DFT results

- Bf-TiB: revTPSS density of states within about 0.2 eV of the Fermi level 0.518 states/eV per atom, mean Fermi velocity 3.841 10⁵ m/s